First-principles data

Task: estimate the r2SCAN+rVV10 result for SrC₃ (strontium carbide) in P1̄.
Answer: volume 14 A^3/atom

Q: What does r2SCAN+U give for PbV₄O₉ (lead vanadium oxide) in P4/n?
A: The calculated density is 5.00 g/cm^3 and the formation energy ΔEcp relative to the most competing phases is 26 meV/atom.

Q: What does DFT (r2SCAN) give for the (213̄0) face of ximengite (BiPO₄)?
A: The specific surface energy is 0.6 J m⁻².

Task: estimate the DFT (r2SCAN) result for KLiO₂ (potassium lithium oxide) in Cmc2₁.
Answer: magnetic moment per atom 0.0 Bohr magnetons per atom

Task: estimate the HSE06 with spin-orbit coupling result for NaGa₄SnSb₃ (sodium gallium tin antimonide) in P4̄3m.
Answer: Eg (HSE06+SOC) 0.08 eV and signed inversion gap at the HSE06 level (positive if normal, negative if inverted) 0.08 eV

Q: What does DFT (r2SCAN) give for BaHf5Sn3 in Pmmn?
A: The calculated density is 10.43 g/cm^3, the formation energy ΔEcp relative to the most competing phases is 67 meV/atom, the cohesive energy (E_coh) is 5.23 eV atom⁻¹ and the density of states at the Fermi level is 0.56 per eV per atom.

Q: What does DFT (r2SCAN) give for MnSi₂ (manganese silicide) in I4/mmm?
A: The calculated density is 5.29 g/cm^3, the formation energy ΔEcp relative to the most competing phases is 39 meV/atom, the cohesive energy (E_coh) is 4.39 eV atom⁻¹ and the density of states at the Fermi level is 0.17 per eV per atom.
Experiment gives MnSi2 (phase not stated) a density of 5.24 g/cm³ (286 K).

Q: What does r2SCAN+rVV10 give for CuMgCdInSe₄(101) surface in I4̄?
A: The specific surface energy is 0.7 J m⁻².

Task: estimate the DFT (r2SCAN) result for Be₇Si₂O₁₁ in P2₁.
Answer: magnetic moment per atom 0.0 Bohr magnetons per atom

Task: estimate the DFT (r2SCAN) result for Na₂Nb₂Sb₂O in I4/mmm (remark: the magnetic order is undecided).
Answer: maximum local moment m_max 0.16 μ_B, μ0M 0.00 T, unsigned degree of spin polarisation at EF 0.00 % and energy gain of the FM state over the most stable alternative spin configuration -1 meV per magnetic atom

Task: estimate the DFT (r2SCAN) result for Ba3SrHf2Re2O12 in Pn-3m.
Answer: maximum local moment m_max 1.35 μ_B, μ0M 0.00 T and energy gain of the FM state over the most stable alternative spin configuration -109 meV per magnetic atom

Q: What does DFT (r2SCAN) give for ScRuN in P3?
A: The volume is 12 A^3/atom.

Task: estimate the r2SCAN+rVV10 result for CsVN₂ (cesium vanadium nitride) in Fd3̄m.
Answer: shear modulus G 51 GPa and Young modulus 133 GPa

Task: estimate the DFT (r2SCAN) result for HfAgSn2 in P4/mmm.
Answer: magnetic moment per atom 0.0 Bohr magnetons per atom

Q: What does r2SCAN+rVV10 give for Mg₉FeO₁₀(OH)₂ in P3m1?
A: The E(trial's own order) − E(lowest order found, collinear or not) is 6.6 meV per magnetic atom, the frozen-geometry noncollinear (NCL) energy gain is 10.2 meV per magnetic atom, the ∠(Si, Sj) for the closest spins that are neither parallel nor antiparallel is 120 degrees, the E(lowest collinear) − E(noncollinear) is 6.3 meV per magnetic atom, the noncoplanar stabilization energy relative to the most stable coplanar or collinear spin configuration is 0.0 meV per magnetic atom and the energy of the FM state above the lowest magnetic order (collinear or noncollinear) is 208 meV per magnetic atom.

Task: estimate the DFT (r2SCAN) result for Co4Ni in R-3m.
Answer: shear modulus G 109 GPa and Young modulus 280 GPa